Computed values

| crystal | symmetry | theory | magnetic moment [μB/atom] |
|---|---|---|---|
| InLiMg₂Te₄ | Pmn2₁, No. 31 | r2SCAN+rVV10 | 0.0 |
| Hf₇O₁₆Pd | C2/c, No. 15 | DFT-r2SCAN | 0.0 |
| Mg9Zn2O10(OH)F | P2/m | r2SCAN+rVV10 | 0.0 |
| MgPd₅Si | P4/mmm, No. 123 | DFT-r2SCAN | 0.0 |
| Ac₂Ba₂O₉Si₂ | P2₁/c, No. 14 | DFT-r2SCAN | 0.0 |
| BaO₄Sn₃ | P-62c, No. 190 | DFT-r2SCAN | 0.0 |
| Ca₈Sb₂Te₅ | Cmcm, No. 63 | r2SCAN+rVV10 | 0.0 |
| AlZr2Se2 | I4/mmm | r2SCAN+rVV10 | 0.0 |